crystal	symmetry	case	method	surface energy [J/m2]
Al1 Fe3	Fm-3m	(1 1 0) surface plane	r²SCAN	2.10